V_O near the a-La₂O₃/a-SiO₂ interface, 0.5 Å into the amorphous La2O3 from interface 1, total charge 0, reaction: the O vacancy + H2 → 2 H on its cations | r2SCAN+rVV10 (remark: one path at one site in one model; not checked against measurements) | activation barrier in the forward direction: 0.14 eV | ETS − EFS: 1.04 eV | reaction energy (negative = exothermic): -0.91 eV
gaseous ZrF4(OH2), name: aquatetrafluorozirconium | ωB97M-V//ωB97X-D3(BJ) (remark: not checked against measurements; DFT may falsely share the charge between the ion's pieces) | first adiabatic ionization energy (cation fragmented but still loosely held together): 11.81 eV
LuNi₂Ge₂ (space group No. 139) | r2SCAN + SOC (remark: not checked against measurements) | resistivity–mean free path product for transport along a, constant-λ approximation: 12.3 ×10⁻¹⁶ Ω m² | resistivity–mean free path product for transport along c, constant-λ approximation: 8.68 ×10⁻¹⁶ Ω m² | orientation-averaged ρ₀λ figure of merit in the constant-mean-free-path approximation: 10.8 ×10⁻¹⁶ Ω m²
C diffusion along the coincidence interface of Rh(111) with Al-terminated α-Al2O3(0001), matched at 3:1 surface cells, rotated by 30°, Al2O3 strained by -2.2% and -2.2% | DFT (PBEsol) (remark: the same calculation in r2SCAN missed its lab check; an idealized interface; the cell's two interfaces act on each other across the thin layer) | interstitial C migration energy along [1̄01]: 1.45 eV | interstitial C migration energy along [12̄1]: 1.45 eV